DFT results

Compound & Symmetry & System & Method & Remark & Result \\
\hline
gadolinium scandate & Pnma, #62 & +1% biaxial strain in the (001) plane & MACE-MPA-0+D3(BJ) (machine-learned potential) & - & strain energy 2.222 meV/atom; mean in-plane stress σ_∥ (positive = tensile) 2.810 GPa \\
LiAgF₄ & P2₁/c, #14 & +1.5% uniaxial strain along [100] & PET-MAD-S 1.6+D3(BJ) (machine-learned potential) & - & strain energy 0.755 meV/atom; uniaxial stress σ (positive in tension) 1.285 GPa \\
zinc blende indium antimonide & - & -1% biaxial strain in the (111) plane & DFT (PBE) & - & strain energy 1.797 meV/atom; mean in-plane stress σ_∥ (positive = tensile) -0.816 GPa \\
Ni2PClBr2 & - & sheet, -3% uniaxial strain in its plane, at right angles to a shortest lattice vector & DFT (PBEsol) & doubtful & strain energy 5.682 meV/atom \\
α-quartz silica & P3₂21, #154 & -0.75% biaxial strain in the (11-20) plane & PET-MAD-S 1.6 (machine-learned potential) & - & strain energy 0.462 meV/atom; mean in-plane stress σ_∥ (positive = tensile) -0.769 GPa \\
PtCuSn₂ & P3̄m1, #164 & +2% biaxial strain in the (0001) plane, other dimensions held & PET-OMat-S (machine-learned potential) & - & strain energy 9.896 meV/atom; mean in-plane stress σ_∥ (positive = tensile) 3.716 GPa \\
pyrochlore lanthanum dititanate & Fd3̄m, #227 & +3% uniaxial strain along [110], other dimensions held & DFT (PBE) & - & strain energy 9.382 meV/atom; uniaxial stress σ (positive in tension) 7.704 GPa \\
GaAlP2 & P3m1 & +1% uniaxial strain along [0001] & GFN1-xTB (tight binding) & - & strain energy 0.899 meV/atom; uniaxial stress σ (positive in tension) 1.300 GPa \\
PbSnSeTe & P4/mmm, #123 & +2% uniaxial strain along [110] & DFT (PBE) & - & strain energy 4.123 meV/atom; uniaxial stress σ (positive in tension) 1.966 GPa \\
breithauptite (NiSb) & P63/mmc & -0.75% biaxial strain in the (0001) plane & PET-OMat-S (machine-learned potential) & - & strain energy 0.751 meV/atom; mean in-plane stress σ_∥ (positive = tensile) -0.941 GPa \\
AgCd₂AlS₄ & Pmn2₁, #31 & +3% biaxial strain in the (001) plane & DFT (PBEsol) & - & strain energy 12.14 meV/atom; mean in-plane stress σ_∥ (positive = tensile) 2.923 GPa \\
Ni₂Cu₃ & C2/m, #12 & -3% uniaxial strain along [100] & r2SCAN meta-GGA & - & strain energy 8.557 meV/atom; uniaxial stress σ (positive in tension) -8.403 GPa \\
Sc7InN8 & P2/m & -3.6% uniaxial strain along [001], other dimensions held & DFT (PBE) & - & strain energy 20.04 meV/atom; uniaxial stress σ (positive in tension) -15.17 GPa \\
GeSiN₂O & Cm, #8 & -1.5% biaxial strain in the (001) plane & DFT-LDA & - & strain energy 4.938 meV/atom; mean in-plane stress σ_∥ (positive = tensile) -3.993 GPa \\
SnSi₇C₈ & P3m1, #156 & -3% uniaxial strain along [0001], other dimensions held & GFN1-xTB (tight binding) & - & strain energy 14.78 meV/atom; uniaxial stress σ (positive in tension) -13.99 GPa \\
InPS₄ & I4̄, #82 & +1% uniaxial strain along [100] & MACE-MPA-0 (machine-learned potential) & - & strain energy 0.173 meV/atom; uniaxial stress σ (positive in tension) 0.212 GPa \\